Compound	System	Theory	Result
first intermediate in the aqueous cleavage of the Si-N bond of Si(NH2)2F-NHSiH3 (a cluster model of silicon nitride) by water (helped by F⁻)	3 further explicit waters, etchant at 1 mol/L, associative path; at this point: adduct	ωB97M-V/SMD//B3LYP-D4	Si-N Wiberg bond order (bond to the leaving group) 0.73; intrinsic atomic orbital charge on the central Si 1.79 e; intrinsic atomic orbital charge on the leaving N -1.18 e; Si-O Wiberg bond order (new bond) 0.48
the first intermediate in the aqueous cleavage of the Si-N bond of Si(OH)3-NH2 (a cluster model of silicon nitride) by water (helped by H3PO4)	3 further explicit waters, etchant at 1 mol/L, associative path; at this point: adduct	ωB97M-V/SMD//B3LYP-D4	Si-N Wiberg bond order (bond to the leaving group) 0.46; intrinsic atomic orbital charge on the central Si 1.87 e; intrinsic atomic orbital charge on the leaving N -0.76 e